Calculated properties

[HSE] trigonal InAu2PdCo (space group P3m1), point defect Ag_In, 1 in 6 (remark: doubtful): substitution energy = 1.11 eV
[GGA-PBEsol] gray tin (Sn), point defect Pt_Sn, 1 in 32 (remark: doubtful): substitution energy = 0.46 eV
[r²SCAN] NbNi2Si2 (space group I4/mmm), Cu substituting for Ni, 1 in 10: substitution energy = 0.78 eV
[r2SCAN+D3(BJ)-ATM] zircon-type ZrSiO4, point defect B_Si, 1 in 8: substitution energy = 4.27 eV
[GGA-PBEsol] hexagonal Ta4C2SbAs (space group P-6m2), point defect Ge_As, 1 in 4: substitution energy = 0.51 eV
[HSE] trigonal Zn3PtRhIrY3 (space group P3), point defect Ag_Rh, 1 in 6: substitution energy = 1.35 eV
[r²SCAN] hexagonal Fe6CaGe6 (space group P6/mmm), point defect Mo_Fe, 1 in 18 (remark: doubtful: it includes the strain energy of another functional's geometry): substitution energy = -0.32 eV
[GGA-PBEsol] rock-salt CaO (space group Fm-3m), Ge substituting for O, 1 in 27: substitution energy = 10.27 eV
[OFR2] triclinic Sb2SeTe2 (space group P-1), point defect Cl_Se (6-fold site), 1 in 6 (remark: doubtful: it includes the strain energy of another functional's geometry): substitution energy = -0.11 eV
[SevenNet-0 (machine-learned potential)] monoclinic PtRu (space group C2/m), point defect Zn_Pt, 1 in 18: substitution energy = -0.95 eV
[MS-B86bl] orthorhombic Co2Y5Si (space group Fmmm), point defect Zn_Co (site 1 of 2), 1 in 8 (remark: doubtful: it includes the strain energy of another functional's geometry): substitution energy = -0.47 eV
[LDA] monoclinic Sn2Ag3Au7 (space group P2/m), point defect In_Sn, 1 in 4 (remark: doubtful: it includes the strain energy of another functional's geometry): substitution energy = -0.25 eV
[MACE-MPA-0 (machine-learned potential)] Cu3AsSe4 (space group I-42m), Co substituting for As, 1 in 4: substitution energy = 0.07 eV
[r²SCAN] wolframite-type GaTaO4 (space group P2/c), Y substituting for Ta, 1 in 4 (remark: doubtful): substitution energy = 4.25 eV
[HSE] hexagonal Mg3N2 (space group P63/mmc), point defect S_N (5-fold site), 1 in 28 (remark: doubtful: it includes the strain energy of another functional's geometry): substitution energy = 1.51 eV
[MACE-MPA-0 (machine-learned potential)] Nb14ZnSn (space group P4/mmm), Zr substituting for Nb (site 1 of 5), 1 in 28: substitution energy = 0.63 eV
[HSE] hexagonal ordered Ti2CS0.5Se0.5 (space group P-6m2), point defect As_S, 1 in 4: substitution energy = 1.59 eV
[LDA] SiBiTe3, point defect Ge_Bi in a sheet, 1 in 6 (remark: doubtful: it includes the strain energy of another functional's geometry): substitution energy = 0.76 eV
[GGA-PBEsol] monoclinic KAsSe2 (space group Cc), point defect S_Se (site 2 of 4), 1 in 16: substitution energy = -0.13 eV
[r²SCAN] tetragonal Al5WNbTi (space group P4/mmm), point defect Ga_Al (next to 6 Al, 2 Nb, 2 Ti and 2 W), 1 in 20: substitution energy = 0.17 eV
[GGA-PBEsol] tetragonal ordered Mg0.25Cd0.25Zn0.5S (space group I-42m), point defect Cl_S, 1 in 20: substitution energy = 1.15 eV
[MACE-MPA-0 (machine-learned potential)] defect chalcopyrite Ga2ZnSe4, point defect Cd_Zn, 1 in 5: substitution energy = 0.18 eV
[r²SCAN] hexagonal MoMgN2 (space group P63/mmc), point defect Cd_Mg, 1 in 8 (remark: doubtful): substitution energy = 4.24 eV
[r²SCAN] Ti4NbGa3 (space group I4/mmm), Al substituting for Ga (14-fold site), 1 in 12: substitution energy = 0.26 eV